Simulation summary

SrRh2 [Fd-3m], neutral Sr vacancy, 24-atom cell, Sr-rich | PBEsol (remark: doubtful) | formation energy 3.1 eV
CaSeO3 [Pnma] | RPBE (remark: doubtful: it includes the strain energy of another functional's geometry) | E_f -1.7 eV atom⁻¹
Pt3Ni5Si8 [Cm], Si_Ni⁰ defect (site 2 of 4), 32-atom cell, from the pure elements | LDA (remark: doubtful: it includes the strain energy of another functional's geometry) | formation energy 2.1 eV
Mg4SSe2Te [Cm], Li_i⁰ defect, 32-atom cell | rSCAN | calculated largest Eg near the Fermi energy 2.494 eV | calculated ε(lowest unoccupied) − ε(highest occupied) 0.000 eV